{"formula": "Sr2CaPbBr8", "sg": "P2/m", "xc": "r2SCAN+rVV10", "m*h (15° off [101]) [m₀]": 0.84, "hole effective mass along the b axis [m₀]": 0.90, "m*h (18° off [10−1]) [m₀]": 2.7}
{"formula": "Na2BaPbCl6", "sg": "R3, No. 146", "xc": "r2SCAN+rVV10", "mn* parallel to the (001) plane [m₀]": 1.3, "electron mass parallel to the c-axis [m₀]": 0.88}